DFT results

amorphous HfO2 surface with 6.7 OH per nm², after dissociative adsorption Mo(cht)(CO)3 → Mo(cht)(CO)2* + CO, reaction Mo(cht)(CO)2* + H2 → Mo(cht)(CO)2(H2) (which leaves the surface), 1.19 nm² surface unit cell, gas-phase pressure of 10 Pa
functional: transition-state theory on r2SCAN+rVV10
remark: not checked against measurements; a higher saddle may lie on the way; one patch of a glass that a learned potential made; the precursor's own reaction is doubtful; the reference surface relaxed to a lower form; the surface rearranged as it relaxed
base-10 logarithm of the per-site net rate in s⁻¹ at 150 °C, assuming no competing reactions: -6.1
base-10 logarithm of the per-site net rate in s⁻¹ at 250 °C, assuming no competing reactions: -4.1
base-10 logarithm of the per-site net rate in s⁻¹ at 350 °C, assuming no competing reactions: -2.9
base-10 logarithm of the per-site net rate in s⁻¹ at 450 °C, assuming no competing reactions: -2.0

clean W(110) surface, H2O adsorbed on a full inhibitor layer of isopropanol (bound by iPrOH → C3H7O* + ½ H2; 4.0 per nm²), lateral cell area: 1.48 nm²
functional: transition-state theory on r2SCAN+rVV10
remark: this method missed its lab check on layers' densities and losses; includes a rearrangement of the surface
Arrhenius activation energy of molecular desorption at 250 °C: 0.44 eV
log₁₀ of the Arrhenius prefactor for desorption of the intact molecule, in s⁻¹, at 250 °C: 16.3
log10 of the molecular desorption rate constant in s⁻¹ at 150 °C: 11.1
log10 of the molecular desorption rate constant in s⁻¹ at 250 °C: 12.1
log10 of the molecular desorption rate constant in s⁻¹ at 350 °C: 12.8

non-crystalline Al2O3 with an areal fluorine density of 7.2 atoms nm⁻², tricarbonyl(2,3-dimethylbutadiene)ruthenium adsorbed, lateral cell area: 1.11 nm²
functional: transition-state theory on ωB97M-V//r2SCAN+rVV10
remark: not checked against measurements; one patch of a glass that a learned potential made; the slab has a lower form
Arrhenius activation energy of molecular desorption at 250 °C: 1.05 eV
log10 of the molecular desorption rate constant in s⁻¹ at 150 °C: 6.0
log10 of the molecular desorption rate constant in s⁻¹ at 250 °C: 8.4
log10 of the molecular desorption rate constant in s⁻¹ at 350 °C: 10.0
log10 of the molecular desorption rate constant in s⁻¹ at 450 °C: 11.2

H/4H-SiC(0001) (one H on every first-layer Si), MoCl5 adsorbed, lateral cell area: 0.98 nm²
functional: transition-state theory on optB88-vdW//r2SCAN+rVV10
remark: not checked against measurements; on the hexagonally stacked one of this polytype's two terraces
log10 of the molecular desorption rate constant in s⁻¹ at 150 °C: 12.0
log10 of the molecular desorption rate constant in s⁻¹ at 250 °C: 12.9

a-SiO2 with a surface OH coverage of 4.1 per nm², reaction [C6H5O]* + HfCl4 → Cl* + [C6H5O]HfCl3 at a full inhibitor layer of phenol (bound by phenol + OH* → C6H5O* + H2O; 4.1 per nm²), 1.45 nm² surface unit cell, gas-phase pressure of 10 Pa
functional: transition-state theory on r2SCAN+rVV10
remark: not checked against measurements; one patch of a glass that a learned potential made; the slab has a lower form; with estimated vibrations
Arrhenius E_a of the reaction from the adsorbed state at 250 °C: 2.25 eV
log10 of the pre-exponential factor for the reaction from the adsorbed state in s⁻¹ at 250 °C: 11.6
lg(k/s⁻¹) for the reaction starting from the adsorbed state, 250 °C: -10.1
lg(k_rev/s⁻¹), T = 250 °C: -3.0
decadic logarithm of the reaction probability per incident molecule at 250 °C: -22.4

bare TiN(100), reaction [C4H10Si]H* + MoO2Cl2 → [C4H10Si]MoO2Cl* + HCl at a full inhibitor layer of butylsilane (bound by SiH3(nBu) → SiC4H11* + ½ H2; 5.6 per nm²), 1.78 nm² cell, gas at 10 Pa
functional: transition-state theory on rev-vdW-DF2//r2SCAN+rVV10
remark: not checked against measurements; from a constrained structure, not a true saddle; the final products' energy is unknown; the reference layer relaxed to a lower form; the top may be a constrained point on the way into the layer; with estimated vibrations
base-10 logarithm of the per-site net rate in s⁻¹ at 250 °C, assuming no competing reactions: -30.3
base-10 logarithm of the per-site net rate in s⁻¹ at 400 °C, assuming no competing reactions: -23.7
base-10 logarithm of the per-site net rate in s⁻¹ at 550 °C, assuming no competing reactions: -19.4

clean Co(0001) surface, bis(ethylcyclopentadienyl)ruthenium adsorbed on a full inhibitor layer of acetic acid (bound by AcOH → C2H3O2* + ½ H2; 6.8 per nm²), less one molecule per cell,, 1.47 nm² surface unit cell, gas-phase pressure of 10 Pa
functional: transition-state theory on optB88-vdW//r2SCAN+rVV10
remark: not checked against measurements; with estimated vibrations
log10(equilibrium coverage) of the molecularly adsorbed species at 250 °C, as a fraction of sites and with reactions neglected: -7.3

amorphous Si3N4 with 4.3 NH2 and 4.3 NH per nm², carrying the product of Ru(PhEt)(Et-chd) → Ru(PhEt)* + Et-chd, H2 adsorbed, lateral cell area: 1.16 nm²
functional: transition-state theory on HSE06-D3(BJ)//r2SCAN+rVV10
remark: not checked against measurements; includes a rearrangement of the surface; one patch of a glass that a learned potential made; the precursor's own reaction is doubtful; the reference surface relaxed to a lower form; the slab has a lower form
Arrhenius activation energy of molecular desorption at 250 °C: 0.11 eV
log10 of the molecular desorption rate constant in s⁻¹ at 150 °C: 11.1
log10 of the molecular desorption rate constant in s⁻¹ at 250 °C: 11.4
log10 of the molecular desorption rate constant in s⁻¹ at 350 °C: 11.5
log10 of the molecular desorption rate constant in s⁻¹ at 450 °C: 11.6

hydroxylated hexagonal La2O3(0001) slab with a surface OH concentration of 10.0 nm⁻², reaction C4H9S* + H* → BuSH at a full inhibitor layer of butanethiol (bound by BuSH + OH* → C4H9S* + H2O; 5.8 per nm²), lateral cell area: 1.20 nm²
functional: HSE06-D3(BJ)//r2SCAN+rVV10
remark: r2SCAN+rVV10 missed its lab check on layers' densities and losses; the slab has a lower form; the surface has many forms, and lower ones may exist
activation barrier: 0.93 eV
ΔE_r (products adsorbed on the surface): 0.85 eV
reaction energy to the separated products: 1.79 eV
desorption energy of the gaseous by-product: 0.93 eV

O-precovered Ru(0001) (θ = 0.25 ML, hcp hollows, 2×2 structure), reaction Hf(OtBu)4 → C16H35HfO4* + H* (by C-H scission, on the surface's metal atoms; Hf(OtBu)4 = tetrakis(tert-butoxo)hafnium), 1.76 nm² surface unit cell, gas-phase pressure of 10 Pa
functional: transition-state theory on optB88-vdW//r2SCAN+rVV10
remark: r2SCAN+rVV10 missed its lab check on sticking probabilities; includes a rearrangement of the surface; with estimated vibrations
Arrhenius E_a of the reaction from the adsorbed state at 250 °C: 0.48 eV
lg(k/s⁻¹) for the reaction starting from the adsorbed state, 250 °C: 8.1

bare Cu(100), reaction Ru(EtCp)2 → C14H17Ru* + H* (by C-H scission; Ru(EtCp)2 = bis(ethylcyclopentadienyl)ruthenium) at a full inhibitor layer of (dimethylamino)trimethylsilane (bound by SiMe3(NMe2) → SiC5H14N* + ½ H2; 2.0 per nm²), less one molecule per cell,, 1.01 nm² cell
functional: r2SCAN+rVV10
d_TS(C–H), reacting atoms: 1.67 Å
d_TS(H–Cu), reacting atoms: 1.74 Å
d_TS(C–Cu), reacting atoms: 3.16 Å

H-terminated Ge(100)-(2×1), one H per surface dimer atom, reaction MoF6 → MoF5* + F*, lateral cell area: 1.28 nm²
functional: r2SCAN+rVV10
remark: this method missed its lab check on barriers; a structure isn't fully relaxed; its electronic state is in doubt
E_TS − E(separated reactants): 1.00 eV

clean Pt(111) surface, reaction Ru(acac)2(CO)2 → Ru(acac)2(CO)* + CO* (Ru(acac)2(CO)2 = bis(acetylacetonato)dicarbonylruthenium), 1.67 nm² surface unit cell, gas-phase pressure of 10 Pa
functional: transition-state theory on rev-vdW-DF2//r2SCAN+rVV10
remark: this method missed its lab check on sticking probabilities; the adsorbed molecule has a nearly broken bond; with estimated vibrations
lg(k/s⁻¹) for the reaction starting from the adsorbed state, 250 °C: 4.4

amorphous MoO3 slab with a surface OH density of 4.1 per nm², modeling the native oxide on molybdenum, reaction O-H* + Hf(MeCp)2Me2 → O-Hf(MeCp)2Me* + CH4 (Hf(MeCp)2Me2 = dimethylbis(methylcyclopentadienyl)hafnium), lateral cell area: 1.46 nm²
functional: HSE06-D3(BJ)//r2SCAN+rVV10
remark: not checked against measurements; one patch of a glass that a learned potential made
ΔE, separated reactants → separated products: -2.68 eV

(110)-oriented Mo with a (2×1) superstructure of O in threefold hollows (one O per two surface Mo atoms), HfCl4 adsorbed on a full inhibitor layer of butanethiol (bound by BuSH → C4H9S* + ½ H2; 5.0 per nm²), 1.82 nm² surface unit cell, gas-phase pressure of 10 Pa
functional: transition-state theory on rev-vdW-DF2//r2SCAN+rVV10
remark: not checked against measurements; with estimated vibrations
log10(equilibrium coverage) of the molecularly adsorbed species at 250 °C, as a fraction of sites and with reactions neglected: -9.4